Within DFT (r2SCAN), BeCdGe2As4 (I-4) (remark: no self-trapped carrier was found) is found to have an energy gain upon hole self-trapping of 0.00 eV.

Within r²SCAN+rVV10, BeTe (F-43m) (remark: no self-trapped carrier was found) is found to have an energy gain upon hole self-trapping of 0.00 eV.

Within DFT (r2SCAN), monoclinic Cu2GaAlSe2S2 (C2) (remark: no self-trapped carrier was found) is found to have an energy gain upon hole self-trapping of 0.00 eV.

Within DFT (r2SCAN), triclinic Zr3SnO8 (P1) is found to have an energy gain upon hole self-trapping of 0.67 eV, a depth of the in-gap state of the self-trapped hole of 1.76 eV and an energy level above the VBM of a hole self-trapped on O of 1.76 eV.

Within r²SCAN+rVV10, tetragonal In2GeTe (I-42d) (remark: no self-trapped carrier was found) is found to have an energy gain upon hole self-trapping of 0.00 eV.

Within DFT (r2SCAN), Cu2ZnSiTe2S2 (Fmm2) (remark: no self-trapped carrier was found) is found to have an energy gain upon hole self-trapping of 0.00 eV.

Within r²SCAN+rVV10, orthorhombic ordered Mg0.25Cd0.75Te (Amm2) (remark: no self-trapped carrier was found) is found to have an energy gain upon hole self-trapping of 0.00 eV.

cubic perovskite KPaO3 was studied in DFT (r2SCAN) (remark: no self-trapped carrier was found), where its energy gain upon hole self-trapping equals 0.00 eV.